Crystal, Space group, System, Functional, Remark, Result
Y2Hf2O7, C2/m, "neutral Hf vacancy, 33-atom cell", HSE, -, calculated gap between filled and empty levels 0.428 eV; net spin moment of the cell 4 μB; largest spin moment on one atom 0.800 μB
MoWSSe3, "Pmn21, #31", "two-dimensional crystal, 2-layer-thick film", r2SCAN+D3(BJ), doubtful, mean electron mass 0.44 electron masses